DFT results

Calculations on the reaction CF3CF2CH3(g) + e⁻ → CH3CF2⁺(g) + CF3(g) + 2e⁻ (parent molecule: 1,1,1,2,2-pentafluoropropane) with B2GP-PLYP-D3(BJ)//ωB97X-D3(BJ) (remark: this method's mean absolute error is over its lab check's limit) yield a reaction threshold energy from thermochemistry at 0 K of 11.72 eV.